Simulation summary

We ran r2SCAN on CoPt₅ [C2/m] and found that its elastic constant (C46) is 11.1 GPa.
We ran r2SCAN+U on CrW₂O₆ [P3] and found that its elastic constant (C15) is 1.7 GPa.
When NaCdIn2(PO4)3 [C2/c] is calculated with r2SCAN, the elastic constant (C46) is 2.9 GPa.
We ran r2SCAN on Ca₆Ga₅Al [Cmmm] and found that its elastic constant (C44) is 45.1 GPa, its elastic constant (C55) is 47.3 GPa and its elastic constant (C66) is 12.5 GPa.
We ran r2SCAN on K2Cu3US5 [Cmcm] and found that its elastic constant (C44) is 14.5 GPa, its elastic constant (C55) is 20.1 GPa and its elastic constant (C66) is 21.2 GPa.
We ran r2SCAN on ZrCo₅Ga₇ [Imm2] and found that its elastic constant (C44) is 75.9 GPa, its elastic constant (C55) is 69.3 GPa and its elastic constant (C66) is 74.3 GPa.
We ran r2SCAN+rVV10 on Nb₂PtTe₆ [C2/m] and found that its elastic constant (C46) is -7.1 GPa.
When TaW₃ [P4/mmm] is calculated with r2SCAN, the elastic constant (C11) is 459 GPa, the elastic constant (C12) is 231 GPa, the elastic constant (C13) is 188 GPa, the elastic constant (C33) is 496 GPa, the elastic constant (C44) is 119 GPa and the elastic constant (C66) is 152 GPa.